DFT results

When V in place of Nb at the 180° domain wall on (11-20) in R3c LiNbO3 (the Y wall, charge 0, defect at (0, 0, 0) of the non-polar parent's rhombohedral cell, one defect per 82 Å² of wall) is calculated with PBEsol on r²SCAN+rVV10 geometries (remark: not checked against measurements), the barrier for the wall to step through the defect (easier direction) is 0.276 eV, the barrier for the wall to step through the defect (harder direction) is 0.277 eV, the highest overall climb for the wall to pass the defect (easier direction) is 0.388 eV, the highest overall climb for the wall to pass the defect (harder direction) is 0.389 eV and the barrier for the same area of wall without the defect is 0.172 eV.
We ran PBEsol on r²SCAN+rVV10 geometries on TiO2 in the rutile structure ((100) film at -0.5% biaxial strain, space group Pnnm, the ideal rutile cell's axes) (remark: not checked against measurements) and found that its mean Born effective charge of Ti along a is 6.32 e, its mean Born effective charge of Ti along b is 6.21 e, its mean Born effective charge of Ti along c is 7.65 e, its mean Born effective charge of O along a is -3.16 e, its mean Born effective charge of O along b is -3.10 e and its mean Born effective charge of O along c is -3.83 e.
When gaseous RhI(CO)3 (name: tricarbonyliodorhodium) is calculated with binary-encounter-Bethe (BEB) theory on Hartree-Fock orbitals with an ωB97M-V threshold (remark: not checked against measurements; Hartree-Fock's electronic state may differ from DFT's), the total electron-impact ionization cross section at 10 eV is 0.763 Å², the total electron-impact ionization cross section at 12 eV is 2.04 Å², the total electron-impact ionization cross section at 15 eV is 4.16 Å², the total electron-impact ionization cross section at 20 eV is 7.15 Å², the total electron-impact ionization cross section at 30 eV is 12.2 Å² and the total electron-impact ionization cross section at 50 eV is 16.4 Å².
We ran r2SCAN meta-GGA on an O atom (bonded to 1 In and 2 Ga at 1.83 to 2.12 Å) in amorphous InGaZnO4 (defect-free, quenched sample 3) (remark: such values missed their lab check; a learned potential made the glass) and found that its quadrupole coupling C_Q of ¹⁷O is 5.84 MHz and its field-gradient asymmetry η is 0.16.
When interstitial F next to interstitial H in monoclinic HfO2 (space group P21/c) (charge -1, spin 1/2, about C1 symmetry) is calculated with HSE06 hybrid DFT (remark: this charge is never the stable one), the net spin on all the F atoms is 0.00 electrons, the net spin on all the H atoms is 0.01 electrons, the net spin on all the Hf atoms is 0.65 electrons and the net spin on all the O atoms is 0.33 electrons.
We ran rev-vdW-DF2//r²SCAN+rVV10 on the reaction C2H5S* + H2 → EtSH + H* at a full inhibitor layer of ethanethiol (bound by EtSH → C2H5S* + ½ H2; 6.1 per nm²) on clean Cu(111) surface (surface cell area 1.48 nm²) (remark: r2SCAN+rVV10 missed its lab check on layers' densities and losses) and found that its reaction energy (from the separated reactants to the adsorbed products) is 0.48 eV, its reaction energy (from the separated reactants to the separated products) is 1.07 eV and its desorption energy of the gaseous product is 0.59 eV.
We ran LDA on r²SCAN geometries on slip by 1/6[11-2] on (111) in C (space group Fd-3m) (in the glide set, with 10×10²⁰ free electrons per cm³) (remark: not checked against measurements) and found that its unstable stacking fault energy (relaxed only along the normal) is 5126 mJ/m² and its fault energy after the whole slip (relaxed only along the normal) is 315 mJ/m².
When trimethylamine adsorbed on methylated amorphous SiO2 (a model of SiOCH), with 2.8 Si-CH3 and 1.4 OH per nm² (1.45 nm² cell) is calculated with r²SCAN+rVV10 (remark: not checked against measurements; one patch of a glass that a learned potential made; the slab may have a lower form), the molecular adsorption energy (negative if bound) is -0.80 eV.
We ran optB88-vdW//rev-vdW-DF2 on the reaction SiC* → C* + Si* on Rh(111) (remark: the same calculation in rev-vdW-DF2 missed its lab check) and found that its activation barrier from the adsorbed reactant is 0.20 eV.
We ran scalar-relativistic r²SCAN on the isolated neutral Ti–Sr diatomic system (lowest-energy state found, separate α and β spatial orbitals) and found that its expectation value of S² (2 Å apart) is 6.08, its expectation value of S² (2.2 Å apart) is 6.21, its expectation value of S² (2.4 Å apart) is 6.34 and its expectation value of S² (2.6 Å apart) is 6.43.
We ran r2SCAN meta-GGA on Hf0.5Zr0.5O2:Ni (Pca2₁, 9.38% cation-site substitution, 4.69% of O sites vacant for charge balance) (relaxed lattice parameters and positions (zero stress), one Zr15Hf14Ni3O61 SQS, no configurational averaging) (remark: not checked against measurements) and found that its Hill bulk modulus is 192 GPa and its Hill shear modulus is 84 GPa.
When the initial uptake of bis(cyclopentadienyl)ruthenium after the inhibitor aniline (100 Pa; a layer with a one-molecule gap in each cell wherever it stays) on bare TiN(100) versus amorphous SiO2 with 4.1 OH per nm² (P_prec = 10 Pa) is calculated with transition-state theory on rev-vdW-DF2//r²SCAN+rVV10 (no better than guessing on published processes) (remark: this method missed its lab check on sticking probabilities; first steps on ideal surfaces, not a film's selectivity; one patch of a glass that a learned potential made; the limits are for a further step that takes 1 s or no time; the slab has a lower form; this approach missed its lab check on selectivity; uptake on TiN(100) is rough), the lower limit of log10 of the uptake rate on TiN(100) over that on SiO2 (150 °C) is 14.2 and the upper limit of log10 of the uptake rate on TiN(100) over that on SiO2 (150 °C) is 18.1.
When the point defect N(O) in ferroelectric lithium tantalate (space group R3c) (chemical potentials referenced to the elemental phases) is calculated with HSE06 hybrid DFT (remark: an unsure finite-size correction; not checked against measurements), the formation energy with Fermi level at valence band top (charge +5) is -5.44 eV.
When bis(cyclopentadienyl)ruthenium adsorbed on a full inhibitor layer of 3-hexyne (bound by hexyne → C6H9* + ½ H2; 2.8 per nm²), less one molecule per cell, on bare TiN(100) (1.78 nm² cell) is calculated with transition-state theory on r²SCAN+rVV10 (remark: not checked against measurements; with estimated vibrations), the Arrhenius activation energy of molecular desorption (250 °C) is 0.82 eV, the log10 of the prefactor of molecular desorption in s⁻¹ (250 °C) is 16.3, the log10 of the rate constant of molecular desorption in s⁻¹ (150 °C) is 6.5, the log10 of the rate constant of molecular desorption in s⁻¹ (250 °C) is 8.4 and the log10 of the rate constant of molecular desorption in s⁻¹ (350 °C) is 9.6.
We ran LAK on r²SCAN geometries on a Zn atom (neighbours O at 1.93, 1.94 and 2.11 Å; nearest metal In at 3.00 Å; 1.89 Å from the defect) at an O vacancy (charge +1; the missing O was bonded to 2 In, 1 Ga and 1 Zn; nearest metals Ga at 1.8 Å, Zn at 1.9 Å, In at 2.7 Å, In at 2.7 Å and Zn at 3.3 Å) in amorphous phase of In-Ga-Zn-O with 2:1:2 cation stoichiometry (remark: not checked against measurements; a learned potential made the glass; the isotropic part lacks core polarization; this form is never the stable one in HSE06) and found that its isotropic ⁶⁷Zn hyperfine coupling is 209 MHz, its principal ⁶⁷Zn hyperfine value (smallest in size) is 199 MHz, its principal ⁶⁷Zn hyperfine value (middle in size) is 200 MHz and its principal ⁶⁷Zn hyperfine value (largest in size) is 226 MHz.
We ran scalar-relativistic CCSD(T) on an isolated pair of neutral As and Cs atoms (lowest electronic state found, spin-unrestricted) (remark: unlike r2SCAN's) and found that its net number of unpaired spins (0.7 Å apart) is 0.00.
When P on Ga's site in wurtzite GaN (space group P63mc) (charge +2, no free-carrier scattering, 1e20 defects/cm³, averaged over directions) is calculated with r²SCAN + T-matrix and Boltzmann transport (remark: this method missed its lab check on dopants that give free carriers; the defect's scattering is probably a little low), the lattice thermal conductivity at 300 K (free paths limited by boundaries to 20 nm) is 16.3 W/(m K), the lattice thermal conductivity at 300 K (free paths limited by boundaries to 100 nm) is 37.0 W/(m K) and the lattice thermal conductivity at 300 K (free paths limited by boundaries to 1000 nm) is 78.8 W/(m K).
We ran RPBE//r²SCAN+rVV10 on the reaction Al (adatom) + Si (top layer) → Al (top layer) + Si (adatom) (an adatom's exchange into the top layer) on Si0.75Ge0.25 (001) 2x1, clean, fully strained to Si, in-plane strain −1.0% (2.36 nm² supercell) (remark: not checked against measurements; one random arrangement of the alloy) and found that its activation barrier is 1.29 eV and its reverse barrier is 1.01 eV.
When gaseous SF3Br⁻ (doublet, anion of: bromotrifluorosulfur) is calculated with ωB97X-D3(BJ), the Hirshfeld spin population on the Br atom is 0.40.
When CoBe12 (space group I4/mmm) (r2SCAN-optimized geometry) is calculated with PBEsol + Boltzmann transport with a constant relaxation time (remark: the same calculation in r2SCAN missed its lab check on Hall coefficients for a constant mean free path), the ordinary weak-field Hall coefficient at 295 K (negative if electron-like) (field along a) is 7.18 ×10⁻¹⁰ m³/C, the ordinary weak-field Hall coefficient at 295 K (negative if electron-like) (field along c) is -1.35 ×10⁻¹⁰ m³/C and the ordinary weak-field Hall coefficient at 295 K (negative if electron-like) (averaged over directions) is 4.33 ×10⁻¹⁰ m³/C.
We ran CCSD(T)//ωB97X-D3(BJ) on dissociative electron attachment to gas-phase TeOF3 yielding F⁻ and TeOF2 (remark: not checked against measurements) and found that its thermochemical threshold energy at 0 K is -1.56 eV.
We ran harmonic transition-state theory on RPBE//rev-vdW-DF2 on the dissociation of adsorbed NH into adsorbed H and N on Co/Si-terminated CoSi2(110) and found that its log10 of the forward rate constant in s⁻¹ (200 °C) is -3.9, its log10 of the forward rate constant in s⁻¹ (300 °C) is -0.9, its log10 of the forward rate constant in s⁻¹ (400 °C) is 1.2 and its log10 of the backward rate constant in s⁻¹ (300 °C, per site at unit coverages) is 7.3.
We ran scalar-relativistic CCSD(T) on an isolated pair of neutral Se and La atoms (lowest electronic state found, head-on collision, by centre-of-mass energy) (remark: not checked against measurements) and found that its distance of closest approach (at 1 eV) is 1.932 Å, its distance of closest approach (at 3 eV) is 1.871 Å, its distance of closest approach (at 10 eV) is 1.727 Å, its distance of closest approach (at 100 eV) is 1.216 Å, its distance of closest approach (at 300 eV) is 0.936 Å and its distance of closest approach (at 3000 eV) is 0.4813 Å.
When polar orthorhombic (Pca21) ZrO2 with Y on 3.12% of the cation sites, Sc on 3.12% of the cation sites and compensating vacancies on 1.56% of the O sites (stress-free, one quasi-random Zr30YScO63 cell) is calculated with DFT (PBEsol) (remark: not checked against measurements), the mean optical permittivity is 5.43.